Calculated properties

Sr4CaO5 [I4/m, #87], neutral strontium-site vacancy, Sr-rich growth conditions by r2SCAN -> E_form 8.3 eV